Simulation summary

Calculations on the Al–Sn complex (Al_{Si}–Sn_{Si}) in α-quartz O2Si (+1 charge state, S = 1, near-C1 symmetry) with r2SCAN on HSE06 geometries (remark: HSE06, which gave the structure, may spread the hole too far) yield a net spin on all the Al atoms of -0.02 electrons, a net spin on all the O atoms of 2.06 electrons, a net spin on all the Si atoms of -0.03 electrons and a net spin on all the Sn atoms of -0.01 electrons.

Calculations on the Ga–vacancy complex (Ga_{Al}–V_{O}) in theta-Al2O3 (spin-1/2 complex with net charge +1 and nearly Cs symmetry, on the aluminum and oxygen sites with 4 O and 3 Al neighbors at mean distances of 1.77 and 1.83 Å respectively) with DFT-HSE06 (remark: this charge is never the stable one) yield a net spin on all the Al atoms of 0.17 electrons, a net spin on all the Ga atoms of 0.48 electrons and a net spin on all the O atoms of 0.35 electrons.

Calculations on Hf on Al's site next to Li on Al's site in wurtzite AlN (P63mc) (charge 0, spin 1/2, about C1 symmetry) with r2SCAN on HSE06 geometries yield a net spin on all the Al atoms of 0.00 electrons, a net spin on all the Hf atoms of 0.00 electrons, a net spin on all the Li atoms of 0.03 electrons and a net spin on all the N atoms of 0.97 electrons.

Calculations on the Al–Li complex (Al_{Hf}–Li_{i}) in m-HfO2 (charge state +1, total spin 1/2, approximate point group C1) with DFT-HSE06 yield a net spin on all the Al atoms of -0.01 electrons, a net spin on all the Hf atoms of -0.02 electrons, a net spin on all the Li atoms of 0.00 electrons and a net spin on all the O atoms of 1.03 electrons.

With DD-PBE0 on HSE06 geometries, we obtain for Al on the B site (Al_{B}) in h-BN (S = 1/2 center of roughly Cs symmetry in charge state -1, lattice constants from experiment) (remark: this charge is never the stable one) a net spin on all the Al atoms of 0.24 electrons, a net spin on all the B atoms of 0.48 electrons and a net spin on all the N atoms of 0.28 electrons.

With r2SCAN on HSE06 geometries, we obtain for Al on Si's site next to F on O's site in HfSiO4 (I41/amd) (charge -1, spin 1/2, about Cs symmetry) (remark: this charge is never the stable one) a net spin on all the Al atoms of 0.00 electrons, a net spin on all the F atoms of 0.04 electrons, a net spin on all the Hf atoms of 0.72 electrons, a net spin on all the O atoms of 0.21 electrons and a net spin on all the Si atoms of 0.03 electrons.

With DFT-HSE06, we obtain for the Al–P complex (Al_{Si}–P_{Si}) in N2OSi2 (Cmc2_1) (charge state +1, total spin 1/2, approximate point group C1) a net spin on all the Al atoms of 0.00 electrons, a net spin on all the N atoms of 0.94 electrons, a net spin on all the O atoms of 0.06 electrons, a net spin on all the P atoms of 0.00 electrons and a net spin on all the Si atoms of 0.00 electrons.

Calculations on Al on Hf's site next to C on O's site in HfZrO4 (Pc) (polar orthorhombic phase, Hf and Zr in alternate (001) planes, charge 0, spin 1/2, on the O site with 2 Hf and 1 Zr at a mean 2.11 Å, about C1 symmetry) with r2SCAN on HSE06 geometries yield a net spin on all the Al atoms of 0.01 electrons, a net spin on all the C atoms of 0.75 electrons, a net spin on all the Hf atoms of 0.02 electrons, a net spin on all the O atoms of 0.21 electrons and a net spin on all the Zr atoms of 0.02 electrons.